Computed values

We ran DFT (r2SCAN) on SrCa$_2$F$_6$ (space group No. 164) (remark: doubtful: it includes the strain energy of another functional's geometry) and found that its heat of formation is -4.23 eV/atom.
We ran DFT (r2SCAN) on ordered Si$_{0.5}$Ge$_{0.5}$ (space group No. 194) and found that its heat of formation is 0.46 eV/atom.
We ran PBE+U on K2La2V3O10 (space group I4/mmm) and found that its heat of formation is -2.90 eV/atom.
We ran DFT-PBEsol on PbGe (space group No. 186) and found that its heat of formation is 0.29 eV/atom.
When Al2InGa3N3As3 (space group P31m) is calculated with MACE-MPA-0 (machine-learned potential), the heat of formation is -0.37 eV/atom.
When NbCl5 (monoclinic, C2/m) is measured, the formation enthalpy is -797 kJ/mol, or -1.38 eV/atom (298 K). When NbCl$_5$ (space group No. 87) is calculated with r²SCAN+D3(BJ), the heat of formation is -1.45 eV/atom.
We ran DFT (LDA) on zircon-type ScPO$_4$ (space group No. 141) and found that its heat of formation is -3.25 eV/atom.
When ZnGa2S4 (space group I-42m) is calculated with MACE-MPA-0+D3(BJ) (machine-learned potential), the heat of formation is -0.83 eV/atom.
When TiPdAgAl (space group No. 216) is calculated with DFT-PBEsol, the heat of formation is -0.34 eV/atom.
We ran DFT (r2SCAN) on Ir$_2$Ni$_6$TaSi$_3$ (space group No. 6) and found that its heat of formation is -0.45 eV/atom.
We ran DFT (LDA) on ordered W$_{0.5}$Mo$_{0.5}$NI (space group No. 187) (remark: doubtful: it includes the strain energy of another functional's geometry) and found that its heat of formation is 0.25 eV/atom.
We ran WC on NiCu$_2$Ag (space group No. 123) and found that its heat of formation is 0.16 eV/atom.
When ordered SnSe$_{0.8}$Te$_{0.2}$ (space group No. 12) is calculated with PET-OMat-S (machine-learned potential), the heat of formation is -0.41 eV/atom.
When Na$_2$Cd$_2$CTe (space group No. 25) is calculated with PET-OMat-S (machine-learned potential), the heat of formation is 0.21 eV/atom.
When Cs2CuAsBr6 (space group P4/mmm) is calculated with DFT-PBEsol, the heat of formation is -1.10 eV/atom.
When ordered Sc$_{0.5}$In$_{0.25}$Al$_{0.25}$N (space group No. 47) is calculated with DFT-PBEsol, the heat of formation is -1.25 eV/atom.
We ran MACE-MPA-0 (machine-learned potential) on HfTiNi6 (space group P-6m2) and found that its heat of formation is -0.47 eV/atom.
When In$_2$GaAsSb$_2$ (space group No. 12) (ordered, space group C2, 50% unlike pairs) is calculated with TPSS (remark: doubtful: it includes the strain energy of another functional's geometry), the heat of formation is 0.02 eV/atom.
When NbZrO4 (space group P4/mmm) is calculated with SevenNet-l3i5 (machine-learned potential), the heat of formation is -2.74 eV/atom.
When HfMoTi$_2$O$_8$ (space group No. 65) is calculated with TPSS (remark: doubtful: it includes the strain energy of another functional's geometry), the heat of formation is -2.82 eV/atom.
In the lab, MgGeO3 (phase not stated) shows a formation enthalpy of -1208.3 kJ/mol (298 K). When CaIrO3-type MgGeO$_3$ is calculated with MACE-MPA-0 (machine-learned potential), the heat of formation is -2.14 eV/atom.
We ran DFT-PBEsol on Mn$_2$Co$_3$Ni$_3$ (space group No. 115) and found that its heat of formation is 0.00 eV/atom.
When Li$_3$BiO$_4$ (space group No. 31) is calculated with TPSS (remark: doubtful: it includes the strain energy of another functional's geometry), the heat of formation is -1.54 eV/atom.
Experimentally, SnS (herzenbergite, Pnma) has a formation enthalpy of -24 kcal/mol, or -0.52 eV/atom. We ran DFT-PBEsol on SnS (space group No. 194) and found that its heat of formation is -0.39 eV/atom.
When ordered ZrS$_{0.25}$Se$_{1.75}$ (space group No. 5) is calculated with DFT (LDA), the heat of formation is -1.01 eV/atom.
We ran DFT-PBEsol on monoclinic FeNbO4 (space group P2/c) (remark: not the ground state) and found that its heat of formation is -2.08 eV/atom.
When GeSb$_2$S$_2$Te$_2$ (space group No. 44) is calculated with PET-OMat-S (machine-learned potential), the heat of formation is -0.07 eV/atom.
When Sn$_2$CSi (space group No. 156) is calculated with DFT-PBE, the heat of formation is 0.68 eV/atom.
When Hg$_3$Cd$_3$SeTe$_5$ (space group No. 156) is calculated with PET-OMat-S (machine-learned potential), the heat of formation is -0.32 eV/atom.
When Au$_3$In$_5$Sn$_3$Sb (space group No. 38) is calculated with DFT-PBEsol, the heat of formation is -0.12 eV/atom.
When Ti$_2$RuCu (space group No. 99) is calculated with DFT (LDA) (remark: doubtful: it includes the strain energy of another functional's geometry), the heat of formation is -0.21 eV/atom.
We ran DFT (r2SCAN) on Cd5S4Se (space group Imm2) and found that its heat of formation is -0.78 eV/atom.